First-principles data

At the HSE06+D3(BJ) level, a neutral sulfur vacancy (site 2 of 3) in ordered PtS₀.₇₅Te₁.₂₅ (space group No. 156) (supercell size: 36 atoms, reference: pure elements) (remark: doubtful: it includes the strain energy of another functional's geometry) shows a formation enthalpy of 1.97 eV.
At the HSE06 hybrid DFT level, a neutral scandium vacancy in Rh₂ScSi (space group No. 139) (supercell size: 32 atoms, reference: pure elements) (remark: doubtful: it includes the strain energy of another functional's geometry) shows a formation enthalpy of 3.23 eV.
According to revTPSS, a neutral H interstitial in Zr2Sn3Se10 (space group C2/m) (30-atom cell, from the pure elements) (remark: doubtful: it includes the strain energy of another functional's geometry) has a formation enthalpy of 0.69 eV.
At the GGA-PBEsol level, a neutral phosphorus interstitial in Cu₃Na₂RbP₂ (space group No. 166) (supercell size: 32 atoms, reference: pure elements) shows a formation enthalpy of 1.68 eV.
At the HSE06 hybrid DFT level, a neutral copper vacancy (next to 12 Cu) in ZnCu₇ (space group No. 225) (32-atom supercell, Cu-rich conditions) (remark: doubtful: it includes the strain energy of another functional's geometry) shows a formation enthalpy of 0.92 eV.
At the rev-vdW-DF2 level, a neutral platinum vacancy (site 4 of 4) in ordered PtS₀.₂₅SeTe₀.₇₅ (space group No. 6) (supercell size: 24 atoms, reference: pure elements) (remark: doubtful: it includes the strain energy of another functional's geometry) shows a formation enthalpy of 2.30 eV.
At the HSE06 hybrid DFT level, a neutral zirconium vacancy in In₂Cu₂NiRhZr₂ (space group No. 115) (supercell size: 32 atoms, reference: pure elements) (remark: doubtful: it includes the strain energy of another functional's geometry) shows a formation enthalpy of 1.99 eV.
At the HSE06 hybrid DFT level, a neutral ytterbium vacancy (site 3 of 3) in Ag₃Yb₅ (space group No. 69) (32-atom supercell, Yb-rich conditions) (remark: doubtful: it includes the strain energy of another functional's geometry) shows a formation enthalpy of 0.97 eV.
At the HSE06 hybrid DFT level, a neutral hydrogen interstitial defect in ZnLa₂Ge (space group No. 225) (supercell size: 32 atoms, reference: pure elements) (remark: doubtful: it includes the strain energy of another functional's geometry) shows a formation enthalpy of 0.01 eV.
At the HSE06 hybrid DFT level, a neutral copper interstitial in ZnCu₂I₄ (space group No. 121) (supercell size: 35 atoms, reference: pure elements) (remark: doubtful: it includes the strain energy of another functional's geometry) shows a formation enthalpy of 2.36 eV.
According to optB88-vdW, a neutral aluminum vacancy (next to 4 Al, 2 Ir and 6 Pt) in Al₃Pt₂Ir (space group No. 139) (supercell size: 24 atoms, reference: pure elements) (remark: doubtful: it includes the strain energy of another functional's geometry) has a formation enthalpy of 1.27 eV.
According to SevenNet-l3i5 (machine-learned potential), a neutral germanium vacancy in In₃AuCa₃Ge₂ (space group No. 157) (supercell size: 27 atoms, reference: pure elements) has a formation enthalpy of 0.74 eV.
At the GGA-PBEsol level, a neutral aluminum vacancy (site 4 of 6) in ordered AlAs₀.₃₇₅Sb₀.₆₂₅ (space group No. 6) (supercell size: 64 atoms, reference: pure elements) (remark: doubtful) shows a formation enthalpy of 2.67 eV.
At the MS1 level, a neutral barium vacancy in ZrBa₆S₈ (space group No. 225) (supercell size: 30 atoms, reference: pure elements) (remark: doubtful: it includes the strain energy of another functional's geometry) shows a formation enthalpy of 7.36 eV.
According to GGA-PBEsol, a neutral aluminum vacancy (site 4 of 4) in Al₇Ag (space group No. 123) (32-atom supercell, Al-rich conditions) (remark: doubtful) has a formation enthalpy of 0.68 eV.
According to WC, a neutral gallium antisite on the yttrium site in ordered YGa₁.₅Al₁.₅ (space group No. 47) (supercell size: 32 atoms, reference: pure elements) (remark: doubtful: it includes the strain energy of another functional's geometry) has a formation enthalpy of 2.96 eV.